Computed values

## InTe (indium(II) telluride) (R3m, No. 160), 2D form, 3 layers thick
r2SCAN+D3(BJ) results
remark: doubtful
E$_{vac}$ − E$_{CBM}$: 4.12 eV

## ordered Hf$_{0.5}$Zr$_{0.5}$PCl (Pm, No. 6)
r2SCAN+rVV10 results
remark: doubtful
CBM effective mass: 1.04 m_e